Simulation summary

## Mn3FeO4F4 (C2, no. 5)
r²SCAN+U results
E_f: -2.31 eV per atom

## K2Ti6O12S (C2/m, no. 12)
r²SCAN+rVV10 results
E_f: -3.09 eV per atom